Computed values

Formula; Symmetry; System; Theory; Remark; Result
Al3PAs2; P3m1, #156; (11-20)-oriented surface, slab thickness = 6.0 Å; PBE0@PBE; -; theoretical smallest direct gap 1.777 eV
NbTaC2; P4/mmm, #123; (110)-oriented surface, slab thickness = 4.5 Å; DFT-PBEsol; doubtful: it includes the strain energy of another functional's geometry; surface energy 2.0 J/m2
PbSnSSe; R3m, #160; -; HSE06@PBE; doubtful: the step to a band edge, which was taken from another method's bands, may not hold here; theoretical gap between filled and empty levels 0.000 eV
InAlS3; R-3, #148; (10-10)-oriented surface, slab thickness = 7.3 Å; SCAN; -; electron affinity 4.9 eV